DFT results

rhombohedral BS; diffusion Monte Carlo on cohesion (with LDA's fixed nodes, against r²SCAN+rVV10); change in cohesive energy on going from DFT to diffusion QMC: -0.22 eV/atom
MgZrO3 [R3c]; diffusion Monte Carlo on cohesion (with LDA's fixed nodes, against r²SCAN); change in cohesive energy on going from DFT to diffusion QMC: 0.06 eV/atom
hexagonal SrO [P63/mmc]; diffusion Monte Carlo on cohesion (with LDA's fixed nodes, against r²SCAN); change in cohesive energy on going from DFT to diffusion QMC: -0.11 eV/atom
monoclinic Be7Mg5As8 [C2/m]; diffusion Monte Carlo on cohesion (with LDA's fixed nodes, against r²SCAN+rVV10); change in cohesive energy on going from DFT to diffusion QMC: -0.35 eV/atom
icosahedral boron arsenide (B6As); diffusion Monte Carlo on cohesion (with LDA's fixed nodes, against r²SCAN+rVV10); change in cohesive energy on going from DFT to diffusion QMC: -0.25 eV/atom
rock-salt BaO [Fm-3m]; diffusion Monte Carlo on cohesion (with LDA's fixed nodes, against r²SCAN); change in cohesive energy on going from DFT to diffusion QMC: -0.08 eV/atom
tetragonal Ca4P2Te [I-42d]; diffusion Monte Carlo on cohesion (with LDA's fixed nodes, against r²SCAN+rVV10); change in cohesive energy on going from DFT to diffusion QMC: -0.35 eV/atom
trigonal Cd2CaCl6 [P-31m]; diffusion Monte Carlo on cohesion (with LDA's fixed nodes, against r²SCAN); change in cohesive energy on going from DFT to diffusion QMC: -0.08 eV/atom
rhombohedral Be6C2O3 [R-3c]; diffusion Monte Carlo on cohesion (with LDA's fixed nodes, against r²SCAN); change in cohesive energy on going from DFT to diffusion QMC: -0.22 eV/atom
tetragonal PH4Br [P4/nmm]; diffusion Monte Carlo on cohesion (with LDA's fixed nodes, against r²SCAN+rVV10); change in cohesive energy on going from DFT to diffusion QMC: -0.02 eV/atom
orthorhombic MgB2C2 [Cmce]; diffusion Monte Carlo on cohesion (with LDA's fixed nodes, against r²SCAN+rVV10); change in cohesive energy on going from DFT to diffusion QMC: -0.23 eV/atom
triclinic B46C13 [P1]; diffusion Monte Carlo on cohesion (with LDA's fixed nodes, against r²SCAN); change in cohesive energy on going from DFT to diffusion QMC: -0.12 eV/atom